r2SCAN+rVV10 predicts that orthorhombic trithallium lead pentabromide has a 4p orbital population per Br atom (occupied states) of 5.4 and a VBM-referenced center of mass of the occupied Br 4p partial DOS of -1.57 eV. r2SCAN meta-GGA gives Bi3TaO7 (space group P-1) a 2p orbital population per O atom (occupied states) of 5.0 and a VBM-referenced center of mass of the occupied O 2p partial DOS of -2.72 eV. r2SCAN meta-GGA predicts that hexagonal PbAuLa (space group #194) has a 6s orbital population per Pb atom (occupied states) of 1.5, a centre of gravity of the occupied Pb 6s states with respect to the Fermi energy of -9.08 eV, a 6p orbital population per Pb atom (occupied states) of 3.1 and a centre of gravity of the occupied Pb 6p states with respect to the Fermi energy of -2.31 eV. r2SCAN+rVV10 predicts that monoclinic BiSnPd₂Ba (space group #11) has a 5p orbital population per Sn atom (occupied states) of 2.9, a centre of gravity of the occupied Sn 5p states with respect to the Fermi energy of -2.68 eV, a 6s orbital population per Bi atom (occupied states) of 1.8, a centre of gravity of the occupied Bi 6s states with respect to the Fermi energy of -11.03 eV, a 6p orbital population per Bi atom (occupied states) of 3.5 and a centre of gravity of the occupied Bi 6p states with respect to the Fermi energy of -2.93 eV.